First-principles data

formula	space group	case	method	mean transverse strain [%]
AlInO3	R3c	-3% uniaxial strain along [11-20]	DFT-LDA	0.989
Y2Sc3N5	R-3m	uniaxial [0001] strain of -1%	DFT (PBEsol)	0.207
Mg2ZnO3	P-3m1	uniaxial [0001] strain of -2%	DFT (PBEsol)	0.447
MoCrB4	P6/mmm	+2.25% uniaxial strain along [1-100]	DFT (PBE)	-0.553
ordered In0.75Ga0.25Te0.5Se0.5	P3m1	uniaxial [1-100] strain of +0.5%	PBE+D3(BJ)	-0.123
HfNi2Si2	I4/mmm	uniaxial [001] strain of -1%	DFT (PBEsol)	0.412
TaWSe4	C2/m	uniaxial [001] strain of +1%	PBE+D3(BJ)	-0.169
Co2PdPtNi2	P3m1	uniaxial [0001] strain of +1.6%	DFT (PBEsol)	-0.362
ordered Ga0.6Al0.4N	I-4m2	uniaxial [001] strain of +0.5%	DFT (PBE)	-0.170
ordered InGa0.5Al0.5O3	P-6m2	uniaxial [11-20] strain of +1.5%	DFT-LDA	-0.513
L10 FeNi	P4/mmm	-1% uniaxial strain along [110]	DFT (PBEsol)	0.381
8H-ZnS	-	uniaxial [0001] strain of -1.5%	DFT (PBE)	0.359
BiVS4	P-6m2	+1.6% uniaxial strain along [11-20]	PBE+D3(BJ)	-0.686
Fe7Co4Ni3	P4/mmm	uniaxial [001] strain of -2.25%	DFT (PBEsol)	0.970
Mo3Nb3Al2C4	P-3m1	uniaxial [11-20] strain of -0.5%	DFT (PBE)	0.133
ordered Sc0.75In0.25N	R-3m	uniaxial [1-100] strain of +1.5%	DFT (PBE)	-0.301
MnCoNi6	P4/mmm	uniaxial [001] strain of -2%	DFT (PBEsol)	0.781
LuF3	P-3c1	+2.4% uniaxial strain along [0001]	DFT (PBEsol)	-0.643
BaFe2TiO6	R3	uniaxial [0001] strain of +1%	r2SCAN meta-GGA	-0.211
MgLaTl	P-62m	+1.6% uniaxial strain along [11-20]	DFT (PBEsol)	-0.407
Ge2VSbTe5	P3m1	+0.5% uniaxial strain along [11-20]	rev-vdW-DF2	-0.148
ZrWTe8	P422	uniaxial [110] strain of +1.6%	DFT (PBEsol)	-0.325
α-NaS	-	uniaxial [11-20] strain of +2%	DFT (PBEsol)	-0.479
aktashite (Cu6Hg3As4S12)	-	uniaxial [0001] strain of -3%	DFT (PBEsol)	0.859